Calculations on the Si interstitial (Si(i)) in m-hafnium oxide (lowest-energy structure on the migration pathway) with r²SCAN (remark: not checked against measurements) yield a lowest eigenvalue of the elastic dipole tensor in charge state +4, with the Fermi level at the VBM (positive for lattice expansion) of 0.2 eV, a middle eigenvalue of the elastic dipole tensor, charge state +4, EF at the valence band maximum (positive for lattice expansion) of 10.6 eV and a largest principal value of the elastic dipole tensor in charge state +4 with the Fermi level at the VBM (positive for lattice expansion) of 23.5 eV. With DD-r2SCAN, we obtain for a pair made of P substituting for Si and the H interstitial (P(Si)–H(i)) in 3C-silicon carbide (space group F-43m) (minimum-energy configuration at every charge state) (remark: the pair may not be bound; not checked against measurements) a lowest eigenvalue of the elastic dipole tensor in charge state +2, with the Fermi level at the VBM (positive for lattice expansion) of -4.3 eV, a middle eigenvalue of the elastic dipole tensor, charge state +2, EF at the valence band maximum (positive for lattice expansion) of 0.6 eV and a largest principal value of the elastic dipole tensor in charge state +2 with the Fermi level at the VBM (positive for lattice expansion) of 3.0 eV.